compound & theory & remark & log10 of an upper bound on the high-pressure rate constant in s⁻¹ at 200 °C & log10 of an upper bound on the high-pressure rate constant in s⁻¹ at 300 °C & log10 of an upper bound on the high-pressure rate constant in s⁻¹ at 400 °C \\
\hline
gas-phase reaction LaCp2(NCO) → LaCp2 + NCO & a collision-limit estimate on PBE0-D3(BJ) & not checked against measurements & -37.0 & -27.3 & -20.5 \\